{"formula": "monoclinic (P21/c) HfO2 where V occupies 12.5% of the cation sites and N occupies 6.25% of the anion sites", "case": "stress-free, one quasi-random Hf28V4O60N4 cell", "xc": "r2SCAN+rVV10", "N effective coordination number": 1.0, "average bond length l_av of N [Å]": 1.638}
{"formula": "wurtzite AlN alloyed with Mg and Si at 16.7% and 16.7% of the cation sites, respectively", "case": "(0001) film at +1% biaxial strain, one quasi-random Al32Mg8Si8N48 cell", "xc": "r2SCAN+rVV10", "N effective coordination number": 3.7, "average bond length l_av of N [Å]": 1.878}
{"formula": "wurtzite AlN alloyed with Mg and Ta at 16.7% and 8.33% of the cation sites, respectively", "case": "(0001) film at -2% biaxial strain, one quasi-random Al36Mg8Ta4N48 cell", "xc": "r2SCAN+rVV10", "N effective coordination number": 3.9, "average bond length l_av of N [Å]": 1.900}
{"formula": "cubic zinc-blende Al0.67Sc0.33N with 2.08% of the cations substituted by La", "case": "stress-free, one quasi-random Al31Sc16LaN48 cell", "xc": "r2SCAN+rVV10", "N effective coordination number": 3.8, "average bond length l_av of N [Å]": 1.956}
{"formula": "La-substituted Al0.75Sc0.25N in the layered hexagonal phase, kept flat, with La at 16.7% cation-site occupancy", "case": "clamped to the wurtzite phase's (0001) plane at -1% biaxial strain, one quasi-random Al28Sc12La8N48 cell", "xc": "r2SCAN+rVV10", "N effective coordination number": 3.0, "average bond length l_av of N [Å]": 1.909}
{"formula": "Zn/O co-substituted wurtzite Al0.67Sc0.33N (8.33% of cation sites Zn, 8.33% of anion sites O)", "case": "stress-free, one quasi-random Al28Sc16Zn4N44O4 cell", "xc": "r2SCAN+rVV10", "N effective coordination number": 3.8, "average bond length l_av of N [Å]": 1.947, "O effective coordination number": 3.7, "average bond length l_av of O [Å]": 2.015}
{"formula": "(Zn, O)-codoped Al0.75Sc0.25N in the layered hexagonal structure (buckling fixed at zero, 2.08% cation and 2.08% anion substitution, respectively)", "case": "stress-free, one quasi-random Al35Sc12ZnN47O cell", "xc": "r2SCAN+rVV10", "N effective coordination number": 4.6, "average bond length l_av of N [Å]": 1.995, "O effective coordination number": 4.3, "average bond length l_av of O [Å]": 2.044}
{"formula": "zinc blende GaN with Sr on 8.33% of the cation sites and Ti on 8.33% of the cation sites", "case": "stress-free, one quasi-random Ga40Sr4Ti4N48 cell", "xc": "r2SCAN+rVV10", "N effective coordination number": 3.7, "average bond length l_av of N [Å]": 1.955}
{"formula": "ZB AlN containing 16.7% calcium and 8.33% vanadium (cation basis)", "case": "stress-free, one quasi-random Al36Ca8V4N48 cell", "xc": "r2SCAN+rVV10", "N effective coordination number": 3.4, "average bond length l_av of N [Å]": 1.899}
{"formula": "rocksalt-structured Al0.67Sc0.33N with substitutional Ge (12.5% of cation sites) and charge-compensating cation vacancies (4.17% of cation sites)", "case": "stress-free, one quasi-random Al24Sc16Ge6N48 cell", "xc": "r2SCAN+rVV10", "N effective coordination number": 5.5, "average bond length l_av of N [Å]": 2.089}
{"formula": "In-doped wurtzite Ga0.75Sc0.25N with In on 8.33% of cation sites", "case": "stress-free, one quasi-random Ga32Sc12In4N48 cell", "xc": "r2SCAN+rVV10", "N effective coordination number": 3.9, "average bond length l_av of N [Å]": 1.992}
{"formula": "wurtzite AlN with Ca on 16.7% of the cation sites and Hf on 16.7% of the cation sites", "case": "(0001) film at -3% biaxial strain, one quasi-random Al32Ca8Hf8N48 cell", "xc": "r2SCAN+rVV10", "N effective coordination number": 3.5, "average bond length l_av of N [Å]": 1.924}
{"formula": "monoclinic (P21/c) HfO2 with Nb on 3.12% of the cation sites and N on 1.56% of the anion sites", "case": "stress-free, one quasi-random Hf31NbO63N cell", "xc": "r2SCAN+rVV10", "N effective coordination number": 3.5, "average bond length l_av of N [Å]": 2.103}
{"formula": "rock salt GaN with Ca on 33.3% of the cation sites and Ta on 16.7% of the cation sites", "case": "stress-free, one quasi-random Ga24Ca16Ta8N48 cell", "xc": "r2SCAN+rVV10", "N effective coordination number": 3.9, "average bond length l_av of N [Å]": 2.097}
{"formula": "wurtzite GaN with Sr on 4.17% of the cation sites and Hf on 4.17% of the cation sites", "case": "stress-free, one quasi-random Ga44Sr2Hf2N48 cell", "xc": "r2SCAN+rVV10", "N effective coordination number": 3.9, "average bond length l_av of N [Å]": 1.956}
{"formula": "layered hexagonal (held flat) Al0.75Sc0.25N with Ga on 50% of the cation sites", "case": "stress-free, one quasi-random Ga24Sc12Al12N48 cell", "xc": "r2SCAN+rVV10", "N effective coordination number": 4.2, "average bond length l_av of N [Å]": 2.012}
{"formula": "vacancy-compensated Ge-doped zinc-blende Al0.75Sc0.25N (Ge on 6.25% and vacancies on 2.08% of cation sites)", "case": "stress-free, one quasi-random Al32Sc12Ge3N48 cell", "xc": "r2SCAN+rVV10", "N effective coordination number": 3.7, "average bond length l_av of N [Å]": 1.929}
{"formula": "rock-salt GaN co-doped with 25 at.% Mg and 25 at.% Ti (cation basis)", "case": "stress-free, one quasi-random Ga24Mg12Ti12N48 cell", "xc": "r2SCAN+rVV10", "N effective coordination number": 5.8, "average bond length l_av of N [Å]": 2.113}
{"formula": "wurtzite GaN alloyed with Be and Hf at 25% and 25% of the cation sites, respectively", "case": "stress-free, one quasi-random Ga24Be12Hf12N48 cell", "xc": "r2SCAN+rVV10", "N effective coordination number": 3.7, "average bond length l_av of N [Å]": 1.919}
{"formula": "layered hexagonal GaN alloyed with Zn and Zr (12.5% and 12.5% of the cation sublattice, respectively), flat layers imposed", "case": "stress-free, one quasi-random Ga36Zn6Zr6N48 cell", "xc": "r2SCAN+rVV10", "N effective coordination number": 3.6, "average bond length l_av of N [Å]": 1.975}
{"formula": "layered hexagonal (held flat) Al0.75Sc0.25N with B on 2.08% of the cation sites", "case": "stress-free, one quasi-random Al35Sc12BN48 cell", "xc": "r2SCAN+rVV10", "N effective coordination number": 4.3, "average bond length l_av of N [Å]": 1.962}
{"formula": "layered hexagonal AlN alloyed with Zn and V (16.7% and 8.33% of the cation sublattice, respectively), flat layers imposed", "case": "stress-free, one quasi-random Al36Zn8V4N48 cell", "xc": "r2SCAN+rVV10", "N effective coordination number": 4.4, "average bond length l_av of N [Å]": 1.951}
{"formula": "wurtzite AlN alloyed with Sr and Ge at 12.5% and 12.5% of the cation sites, respectively", "case": "stress-free, one quasi-random Al36Sr6Ge6N48 cell", "xc": "r2SCAN+rVV10", "N effective coordination number": 3.5, "average bond length l_av of N [Å]": 1.903}
{"formula": "wurtzite AlN alloyed with Mg and Hf at 16.7% and 16.7% of the cation sites, respectively", "case": "stress-free, one quasi-random Al32Mg8Hf8N48 cell", "xc": "r2SCAN+rVV10", "N effective coordination number": 3.8, "average bond length l_av of N [Å]": 1.940}